DFT results

formula, symmetry, case, functional, remark, result, expt.
MoTe2, -, "Al atom occupying a Mo lattice site (AlMo) in a sheet, doped with 25% aluminum", LDA, -, net magnetic moment of the simulation cell (spin only) 1 Bohr magnetons; largest single-site spin moment (m_max) 0.255 Bohr magnetons, -
Mg2TiO4, "Pbam, orthorhombic", "vanadium atom occupying a Ti lattice site, sublattice concentration 1/4", r²SCAN, -, unit-cell edge length a 5.090 Å; unit-cell edge length b 9.476 Å; unit-cell parameter c 2.940 Å; average distance from the dopant site to its 6 nearest neighbors 1.947 Å; relative change in volume per atom -0.609 %, -
InGa2N2As, "Imm2, orthorhombic", "(1 0 0) surface, slab thickness = 6.9 Å", HSE06, doubtful, calculated minimum vertical band gap 0.298 eV, -
TiSn3S6Se2, R-3m, -, PBEsol, -, calculated gap between the highest occupied and lowest unoccupied levels 0.189 eV, -
SrBi2O4, "C2/m, monoclinic", "Re atom occupying a Bi lattice site (ReBi) (site 1 of 2), sublattice concentration 1/8", r2SCAN+rVV10, -, unit-cell edge length a 19.20 Å; unit-cell edge length b 4.221 Å; unit-cell parameter c 6.227 Å; average distance from the dopant site to its 4 nearest neighbors 1.916 Å; relative change in volume per atom 0.428 %, -
TiSi2-type RuAl2, -, "Ag atom occupying a Ru lattice site (AgRu), sublattice concentration 1/8", HSE06, -, calculated gap between the highest occupied and lowest unoccupied levels 0.000 eV, -
ordered Ba0.5Sr0.5Po, "P4/mmm, tetragonal", -, HLE17, -, calculated bandgap energy 2.23 eV, -
PdAu2, "R-3m, rhombohedral", "(10-11) surface, slab thickness = 8.6 Å", SG4, doubtful: it includes the strain energy of another functional's geometry, surface energy 1.56 J/m2, -
Zr5Mo, "P4/mmm, tetragonal", "(1 0 1) surface, slab thickness = 6.4 Å", r²SCAN, -, average nearest-neighbor distance 2.824 Å; height difference between the highest and lowest nuclei in the film 5.396 Å; minimum nearest-neighbour distance 2.620 Å, -
Bi2Se2Te, R3m, -, r2SCAN+D3(BJ), -, formation enthalpy -0.39 eV/atom, Bi2Se2Te (R-3m): formation enthalpy = -128 kJ/mol
MgCdHgS3, "Imm2, orthorhombic", -, HSE06, -, volume 24.7 A^3/atom, -
scheelite-type BaWO4, "I4_1/a, tetragonal", "Cu atom occupying a W lattice site (CuW), doped with 25% copper", r²SCAN, -, unit-cell edge length a 5.613 Å; unit-cell parameter c 12.81 Å; average distance from the dopant site to its 4 nearest neighbors 1.795 Å; relative change in volume per atom -0.134 %, -